Simulation summary

orthorhombic Al<sub>3</sub>LiGeSb<sub>2</sub> (Imm2), temperature: 300, carriers: holes, doping: 19 by r2SCAN meta-GGA => p-type power factor anisotropy at 300 K (AMSET, best-axis peak over worst-axis value at the same doping) 1.1, maximum p-type thermoelectric figure of merit at 300 K (assumed κ<sub>L</sub>) 0.43, hole deformation potential Ξ<sub>h</sub> 3.1 eV, ε<sub>∞</sub> (AMSET input) 11.7, static dielectric constant used in AMSET 13.9